crystal	system	functional	remark	shortest C-W bond length between adsorbate and surface [Å]	largest-magnitude change in C-F bond length on adsorption (signed) [Å]
CF2 adsorbed on clean tetragonal W2N(001) (β-Mo2N type)	coverage 0.68 per nm², intact	r²SCAN+rVV10	the surface is metastable, as it has a lower form; at best metastable, as a reacted form is lower in r2SCAN+rVV10	2.03	0.028